Computed values

## SnSi5Ge6 in Pmm2, uniaxial strain ∥ [010]: -1.5%
PBE0@PBE results
calculated bandgap energy: 1.45 eV

## WSeTe, two-dimensional (2D) nanosheet, biaxial in-plane strain ε = +2%
DFT-PBEsol results
calculated bandgap energy: 1.26 eV